When Ag2ZnSiO4 [Pc] is calculated with r²SCAN, the K0 is 113 GPa.
We ran r²SCAN on MgN2W [R3m, no. 160] and found that its K0 is 274 GPa.